DFT results

Compound  Space group  Functional  Scattering efficiency of the strongest Raman line above 50 cm⁻¹ [10⁻⁹ per cm and steradian]  Scattering efficiency of all the Raman lines above 50 cm⁻¹, longitudinal ones aside [10⁻⁹ per cm and steradian]  Share of the strongest Raman line in the spectrum's area [%]  Highest vibration at Γ, without the longitudinal shift [cm⁻¹]
SrCdBiH  P4/nmm, #129  r2SCAN+rVV10  9165.6  18887.9  49  771
MgZr(BO3)2  R-3  r²SCAN  66.5  209.6  32  1240